DFT results

trigonal CdPb5S5Se (space group P3m1, #156) by hybrid DFT (HSE06) -> calculated energy gap 1.0 eV
cubic IrTaSi (space group F-43m, #216), -4.5% uniaxial deformation along [111] by DSH -> calculated energy gap 1.1 eV
In5AlN3P3 (space group P3m1), +3.6% shear strain between [0001] and [1-100] by HSE12s -> calculated energy gap 0.0 eV
tetragonal SnRh2V (space group I4/mmm, #139) by optPBE-vdW -> calculated energy gap 0.0 eV
rhombohedral Sc2N (space group R-3m, #166) by HSE06+D3(BJ) -> calculated energy gap 0.0 eV
tetragonal Al2ZrGe (space group I4/mmm, #139) by MS-PBEl -> calculated energy gap 0.0 eV
monoclinic V2CdZnCu2O8 (space group C2/m, #12), ε_biax = +4.5% in the (001) plane, all other strains zero by vdW-DF3-opt2 -> calculated energy gap 1.1 eV
orthorhombic Y2O3 (space group Pbcn, #60), under 20 GPa pressure by DFT (r2SCAN) -> calculated energy gap 5.0 eV; vs experiment: Y2O3 (Ia-3) at ambient pressure: band gap 5.7 eV